First-principles data

compound & space group & case & method & remark & result \\
\hline
NiAl(110)-supported Re_4 cluster (bare support) & - & unreacted with the surface & RPBE & the same calculation in r2SCAN+rVV10 missed its lab check & heaped or upright minus flat-lying energy difference 1.42 eV \\
fluorinated wurtzite ZnO(10$\bar{1}$0) with 11.9 F/nm² & - & ligand transfer F* + ZrCl4 → Cl* + ZrFCl3, which hands Cl to a top Zn atom (originally bonded to 4 F and 1 O), 1.34 nm² cell & RPBE//r2SCAN+rVV10 & r2SCAN+rVV10 missed its lab check on barriers; a higher saddle may lie on the way; a more strongly bound state lies off this path; the surface is metastable, as it has a lower form & highest overall barrier between any state and a later state, with the desorption step counted 0.25 eV \\
monoclinic hafnium(IV) oxide & - & pair made of N replacing O and Mg replacing Hf (NO–MgHf), charge 0, spin 1/2, on the O site with 3 Hf at a mean 2.08 Å, about C1 symmetry, nucleus: Hf with 7 O at 2.05 to 2.25 Å, 3.02 Å from the atom with the most spin & DD-PBE0 on HSE06 geometries & - & integrated spin magnetization in the atom's Voronoi volume 0.007 electrons \\
polar orthorhombic (Pca21) ZrO2 with Ga on 6.25% of the cation sites and compensating vacancies on 1.56% of the O sites & - & (111) film at +1% biaxial strain, one quasi-random Zr30Ga2O63 cell, lowest unconstrained path found for polarization reversal in 32 formula units & DFT (PBEsol) & not checked against measurements & polarization reversal barrier 24.8 meV per formula unit \\
low-density a-InGaZnO$_{4}$ (ρ = 5.53 g/cm³) & - & In atom (bonded to 5 O; 3.66 Å from the defect) at an O vacancy with one H 4.3 Å away (charge +1; as H on metal; the missing O was bonded to 3 Ga and 1 Zn; the metals nearest to the vacant site are Ga at 2.1 Å, Zn at 2.2 Å, Ga at 2.4 Å, Ga at 2.5 Å and Ga at 3.1 Å) & HSE06 on r2SCAN geometries & such values missed their lab check, which had only other elements; a learned potential made the glass; the structure isn't a minimum in HSE06 & C_Q(¹¹⁵In) 346 MHz \\
MoSi2 & I4/mmm & interstitial F, another low site, F next to 1 Si and 2 Mo, 1.07 Å from the nearest ideal Si site & PBEsol on rescaled r2SCAN geometries & not checked against measurements & relative energy E$_{rel}$ with respect to the site most favoured by r2SCAN (F with 1 Si and 1 Mo neighbours, no zero-point correction) 0.02 eV \\
amorphous In-Ga-Zn oxide (In:Ga:Zn = 2:1:2) & - & O atom (bonded to 2 In and 1 Zn; 3.93 Å from the defect) at interstitial H (charge +1; as a hydroxyl; nearest metals In at 2.6 Å, In at 2.7 Å, Ga at 2.7 Å, In at 2.8 Å and In at 3.0 Å) & r2SCAN meta-GGA & such values missed their lab check; a learned potential made the glass & ¹⁷O quadrupole coupling C_Q (eQV_zz/h) 5.11 MHz; electric field gradient asymmetry parameter 0.55 \\
amorphous Ga-Zn oxide (Ga:Zn = 1:5) & - & O atom (bonded to 1 Ga and 2 Zn; 1.83 Å from the defect) at interstitial H (charge +1; as a hydroxyl; nearest metals Zn at 2.4 Å, Ga at 2.5 Å, Zn at 2.6 Å, Ga at 2.6 Å and Zn at 2.8 Å) & r2SCAN meta-GGA & not checked against measurements; a learned potential made the glass; without the cell's charged background, about 0.2 eV higher per unit of positive charge; with the core hole its sign may differ & initial-state oxygen 1s core-electron binding energy minus its mean value in the film without defects 0.20 eV; initial-state O 1s core-level shift (CLS) from the same atom's binding energy in the pristine structure 0.42 eV \\